At the r2SCAN+DMFT at 600 K with a fixed double counting, paramagnetic level, Ti₂MnFe₃ [P6₃/mmc] shows an energy gap from paramagnetic DMFT of 0.0 eV and a DMFT local moment μ_loc (instantaneous) of 2.19 μ_B.